Computed values

Crystal	Space group	Case	experimental value	Functional	Result
hexagonal CrIr	No. 187	-	-	revTPSS	volumetric mass density 15.84 g/cm^3; electronic density of states at the Fermi level N(EF) 0.84 per eV per atom
orthorhombic BaGa₃LaO₇	No. 35	-	-	DFT (r2SCAN)	volumetric mass density 5.49 g/cm^3; E_hull (compound itself excluded from the hull) -7 meV atom⁻¹; energy of cohesion 5.54 eV per atom
Li18CaMg2Hf6Zr6N24	C2/m	-	-	DFT (r2SCAN)	volumetric mass density 5.92 g/cm^3; E_hull (compound itself excluded from the hull) 47 meV atom⁻¹; energy of cohesion 5.25 eV per atom
triclinic Ba₈O₈₇P₁₆PoTa₁₆	No. 1	-	-	DFT (r2SCAN)	volumetric mass density 5.54 g/cm^3; E_hull (compound itself excluded from the hull) 26 meV atom⁻¹; energy of cohesion 6.41 eV per atom
Er6AuAl5O18	P21	no spin	-	r²SCAN0	volumetric mass density 8.66 g/cm^3
hexagonal O₂₆P₆Sr₁₀	No. 174	-	-	DFT (r2SCAN)	volumetric mass density 4.07 g/cm^3; E_hull (compound itself excluded from the hull) 7 meV atom⁻¹; energy of cohesion 5.75 eV per atom
tetragonal O₄TaV	No. 109	-	-	r²SCAN+rVV10	volumetric mass density 7.47 g/cm^3; E_hull (compound itself excluded from the hull) -35 meV atom⁻¹; energy of cohesion 7.10 eV per atom
ε-iron monosilicide	No. 198	-	density 6.1 g/cm³ (300 K)	DFT (r2SCAN)	volumetric mass density 6.35 g/cm^3; energy of cohesion 4.94 eV per atom; electronic density of states at the Fermi level N(EF) 0.328 per eV per atom
V6N5	Cmmm	-	-	DFT (r2SCAN)	volumetric mass density 6.00 g/cm^3; energy of cohesion 5.89 eV per atom; electronic density of states at the Fermi level N(EF) 0.555 per eV per atom
orthorhombic OsPRu	No. 62	-	-	DFT (r2SCAN)	volumetric mass density 13.38 g/cm^3; E_hull (compound itself excluded from the hull) 244 meV atom⁻¹; energy of cohesion 6.11 eV per atom; electronic density of states at the Fermi level N(EF) 0.52 per eV per atom
orthorhombic Ba₂O₃Pt	No. 71	-	-	r²SCAN+rVV10	volumetric mass density 8.25 g/cm^3; E_hull (compound itself excluded from the hull) -6 meV atom⁻¹; energy of cohesion 5.43 eV per atom
monoclinic AsB₇O₁₂	No. 14	-	-	DFT (r2SCAN)	volumetric mass density 2.16 g/cm^3; E_hull (compound itself excluded from the hull) 34 meV atom⁻¹; energy of cohesion 6.36 eV per atom
monoclinic AuPdSb₃	No. 6	-	-	DFT (r2SCAN)	volumetric mass density 9.41 g/cm^3; E_hull (compound itself excluded from the hull) 131 meV atom⁻¹; energy of cohesion 3.13 eV per atom; electronic density of states at the Fermi level N(EF) 0.42 per eV per atom
tetragonal perovskite rubidium cadmium trifluoride	-	-	RbCdF3 (perovskite (cubic), Pm-3m): density 4.971 g/cm³ (298 K, X-ray)	DFT (r2SCAN)	volumetric mass density 4.94 g/cm^3; E_hull (compound itself excluded from the hull) -14 meV atom⁻¹; energy of cohesion 3.58 eV per atom
rhombohedral F₆RbV	No. 148	-	-	DFT (r2SCAN)	volumetric mass density 3.44 g/cm^3; E_hull (compound itself excluded from the hull) -168 meV atom⁻¹; energy of cohesion 4.42 eV per atom
monoclinic bismuth scandate	-	-	-	DFT (r2SCAN)	volumetric mass density 7.28 g/cm^3; E_hull (compound itself excluded from the hull) 25 meV atom⁻¹; energy of cohesion 5.51 eV per atom